Calculated properties

| formula | symmetry | system | theory | remark | result | lab value |
|---|---|---|---|---|---|---|
| CsKMg2P2 | P4mm | - | PBEsol | - | cell volume per atom 26.8 Å^3/atom | - |
| Mg3SSeTe | Imm2 | - | r2SCAN | - | cell volume per atom 27.3 Å^3/atom | - |
| Nd2AuZnSi2 | P-6m2 | at 4 gigapascals | r2SCAN | - | total magnetic moment per atom 1.21 Bohr magnetons per atom | - |
| Ga2Se3 | Pnma | with the lattice vectors of Sb2Se3 | PBE0 | - | calculated bandgap 2.00 eV | unstrained Ga2Se3 (phase not stated): band gap = 1.9 eV |
| Ba4Pt2ZnCuSb4 | Imm2 | uniaxial strain ∥ [001]: -2% | r²SCAN+D3(BJ)-ATM | - | cell volume per atom 29.4 Å^3/atom | - |
| NbF2Cl2 | P2/c | at 4.5 GPa | PBEsol+SOC | - | near-Fermi-level density of states (DOS, window half-width ≈ 0.2 eV) 0.964 states/eV per atom | - |
| Hg2STe | P-4m2 | - | SOGGA11-X | - | calculated bandgap 1.41 eV | - |
| Cu10SnGe | C2/m | - | PET-MAD-S 1.6 (machine-learned potential) | - | highest Gamma-point phonon wavenumber of the calculated cell 234.0 cm-1 | - |
| Sc2InAlN4 | P2/m | - | PBEsol on HSE06 bands+SOC | - | directionally averaged electron mobility at 300 K 166.1 cm2/V·s; directionally averaged hole mobility at 300 K 70.17 cm2/V·s | - |
| Ca2Rh3Zn | R-3m | - | r²SCAN+D3(BJ) | - | near-Fermi-level density of states (DOS, window half-width ≈ 0.2 eV) 0.721 states/eV per atom | - |
| BeCd2ZnS4 | R3m | -2.4% uniaxial strain along [11-20] | r2SCAN | - | cell volume per atom 20.8 Å^3/atom | - |
| Ti7Ge | Pm-3 | - | LDA | - | calculated bandgap 0.00 eV | - |
| BaAu2SiTe3Se | Cm | - | PBEsol | - | enthalpy of formation -0.49 eV/atom | - |
| Ba2Ga4Te5Se3 | Pm | - | BEEF-vdW | - | enthalpy of formation -0.92 eV/atom | - |
| AgScZr2 | P4mm | - | r2SCAN | - | calculated density 6.405 g/cm^3; average nearest-neighbor distance 3.031 angstrom; cell parameter a 3.228 angstrom; c-axis lattice parameter 8.341 angstrom; Ag-site bond length averaged over the 12 nearest neighbours 3.078 angstrom | - |
| Mo3Se3S2Te | P1 | - | rVV10 | - | enthalpy of formation -0.51 eV/atom | - |
| MgPd2Al | P4/mmm | - | r2SCAN | - | cell volume per atom 15.0 Å^3/atom | - |
| Bi6S2Se2Te5 | C2/m | - | rVV10 | without LO-TO splitting | highest phonon wavenumber at q = 0 (without LO–TO splitting) 215 cm-1 | - |
| BaSr3Mg2Sb2As2 | Cm | - | PBEsol | - | cell volume per atom 31.6 Å^3/atom | - |
| BaCdSe2 | P63/mmc | - | r2SCAN | - | lowest Γ-point phonon frequency excluding acoustic modes (imaginary reported as negative) 38.54 cm-1 | - |
| SrPbO3 | I4/mcm | - | SCAN | - | electron effective mass 0.24 m_e | - |
| lonsdaleite-type Sn | - | -0.5% (0001) biaxial strain | MACE-MPA-0 (machine-learned potential) | - | strain-induced change in total energy 0.400 meV/atom; mean in-plane normal stress in the tension-positive convention -0.362 GPa | - |
| Ga3AlSbAs3 | Amm2 | - | HSE06 | - | electron effective mass 0.10 m_e | - |
| In2GaAlSbP3 | Pm | - | HSE06 | - | calculated bandgap 1.15 eV | - |
| SrMgPd2Zn | I-4m2 | - | PBEsol | without LO-TO splitting | highest phonon wavenumber at q = 0 (without LO–TO splitting) 265 cm-1 | - |
| NbSiSb | P4/nmm | - | HSE06 | - | B_0 152 GPa | - |
| TlCdFCl2 | P21/m | - | SevenNet-0 (machine-learned potential) | doubtful: it includes the strain energy of another functional's geometry | enthalpy of formation -1.43 eV/atom | - |
| Cd2Zn3SSe4 | Cm | - | PBEsol | - | hole conductivity effective mass (directional harmonic mean) 0.221 m_e; VRH shear modulus G 23.07 GPa; aggregate Young's modulus Y (VRH) 61.48 GPa; highest Gamma-point phonon wavenumber of the calculated cell 308.0 cm-1; VRH Poisson's ratio 0.333; isotropic aggregate V_P 4.142 km/s | - |
| BaFeRhP2 | I-4m2 | uniaxial strain ∥ [001]: -0.5% | PBEsol+DMFT | - | calculated bandgap 0.00 eV | - |
| Zn2SnSiO6 | R3 | - | PBEsol | - | Θ_D (elastic) 425.4 K | - |
| Ti3Hf | P63/mmc | - | PBEsol+DMFT | - | largest persistent d-electron local moment in the paramagnet 0.149 μ_B; max. d-shell μ_inst 1.662 μ_B; mass enhancement factor 1.184 | - |
| Zr3CN | R32 | - | HSE12 | - | near-Fermi-level density of states (DOS, window half-width ≈ 0.2 eV) 0.528 states/eV per atom | - |